Computed values

According to r²SCAN, Na15 Pb4 (space group I-43d, No. 220) has an elastic constant (C11) of 21.7 GPa, an elastic constant (C12) of 11.1 GPa and an elastic constant (C44) of 10.9 GPa.